{"formula": "aqueous species Cu(C6H12NO4)(H2O)2⁺", "case": "distorted octahedral, doublet, ligand bound by 2 alcohol OH, 1 amine N and 1 carboxyl O, protonated at coordinated alcohol O ×2; ligand, in any protonation state: bicinate", "xc": "ωB97M-V/SMD//B3LYP-D4 with no outer waters", "Wiberg bond order from Cu to the ligand's carboxyl O": 0.25, "Wiberg bond order from Cu to the ligand's amine N": 0.24, "Wiberg bond order from Cu to the ligand's alcohol OH": 0.06, "lowest Wiberg bond order from Cu to water": 0.15, "highest Wiberg bond order from Cu to water": 0.16}